* Ag2AuSnTe4 (#121): r2SCAN+rVV10 tin 5p occupation number per atom 2.2, tellurium 5s occupation number per atom 1.8, Te 5s-band center vs. EF (occupied states) -11.41 eV, tellurium 5p occupation number per atom 4.5, Te 5p-band center vs. EF (occupied states) -2.79 eV
* CsCr2Cl6 (#162): r2SCAN+U+rVV10 cesium 5p occupation number per atom 6.0, VBM-referenced center of mass of the occupied Cs 5p partial DOS -8.68 eV, chromium 3d occupation number per atom 4.5, VBM-referenced center of mass of the occupied Cr 3d partial DOS -3.44 eV, chlorine 3p occupation number per atom 5.5, VBM-referenced center of mass of the occupied Cl 3p partial DOS -4.24 eV
* Ca3Fe4Si4 (I-43m): DFT-r2SCAN iron 3d occupation number per atom 6.8, Fe 3d-band center vs. EF (occupied states) -2.74 eV, silicon 3p occupation number per atom 3.6, Si 3p-band center vs. EF (occupied states) -2.78 eV
* NaTlHgF6 (#102): DFT-r2SCAN fluorine 2p occupation number per atom 5.7, VBM-referenced center of mass of the occupied F 2p partial DOS -2.13 eV
* La2CuAl7 (P-4m2): DFT-r2SCAN lanthanum 5d occupation number per atom 2.3, La 5d-band center vs. EF (occupied states) -2.44 eV, lanthanum 4f occupation number per atom 0.2, La 4f-band center vs. EF (occupied states) -1.67 eV, copper 3d occupation number per atom 9.7, Cu 3d-band center vs. EF (occupied states) -3.44 eV
* Ca2HfRh4As3 (P-4m2): DFT-r2SCAN arsenic 4p occupation number per atom 3.8, As 4p-band center vs. EF (occupied states) -4.37 eV
* Cs3LaF6 (#12): DFT-r2SCAN fluorine 2p occupation number per atom 5.7, VBM-referenced center of mass of the occupied F 2p partial DOS -0.74 eV
* HfZrTa2Sn2 (#107): DFT-r2SCAN tin 5s occupation number per atom 1.3, Sn 5s-band center vs. EF (occupied states) -8.24 eV, tin 5p occupation number per atom 3.0, Sn 5p-band center vs. EF (occupied states) -3.03 eV
* Sr4GaNbO8 (#14): DFT-r2SCAN oxygen 2p occupation number per atom 5.1, VBM-referenced center of mass of the occupied O 2p partial DOS -1.48 eV
* Mo11Cr5 (#6): DFT-r2SCAN molybdenum 4d occupation number per atom 5.2, Mo 4d-band center vs. EF (occupied states) -2.89 eV, chromium 3d occupation number per atom 5.0, Cr 3d-band center vs. EF (occupied states) -2.35 eV
* Sc5CuZn4 (#123): DFT-r2SCAN scandium 3d occupation number per atom 2.1, Sc 3d-band center vs. EF (occupied states) -1.65 eV, copper 3d occupation number per atom 9.7, Cu 3d-band center vs. EF (occupied states) -3.34 eV, zinc 3d occupation number per atom 9.9, Zn 3d-band center vs. EF (occupied states) -7.25 eV
* MgCN2 (Pnma): DFT-r2SCAN carbon 2p occupation number per atom 1.9, VBM-referenced center of mass of the occupied C 2p partial DOS -4.93 eV, nitrogen 2p occupation number per atom 4.2, VBM-referenced center of mass of the occupied N 2p partial DOS -3.32 eV
* AcBiPa2O8 (#47): DFT-r2SCAN bismuth 6s occupation number per atom 1.9, VBM-referenced center of mass of the occupied Bi 6s partial DOS -8.10 eV, bismuth 6p occupation number per atom 1.2, VBM-referenced center of mass of the occupied Bi 6p partial DOS -4.16 eV, actinium 6d occupation number per atom 1.1, VBM-referenced center of mass of the occupied Ac 6d partial DOS -3.20 eV
* TlPuVCl6 (P-31c): r2SCAN+U thallium 6s occupation number per atom 2.0, VBM-referenced center of mass of the occupied Tl 6s partial DOS -4.24 eV, thallium 6p occupation number per atom 0.6, plutonium 6d occupation number per atom 1.7, plutonium 5f occupation number per atom 5.2, VBM-referenced center of mass of the occupied Pu 5f partial DOS -1.06 eV
* Sc2Fe2B2C (#12): DFT-r2SCAN scandium 3d occupation number per atom 1.8, Sc 3d-band center vs. EF (occupied states) -2.65 eV, iron 3d occupation number per atom 6.8, Fe 3d-band center vs. EF (occupied states) -2.43 eV, boron 2p occupation number per atom 2.6, B 2p-band center vs. EF (occupied states) -3.02 eV
* BaSr3Au (#221): DFT-r2SCAN barium 5p occupation number per atom 6.0, Ba 5p-band center vs. EF (occupied states) -14.95 eV, gold 5d occupation number per atom 9.9, Au 5d-band center vs. EF (occupied states) -4.95 eV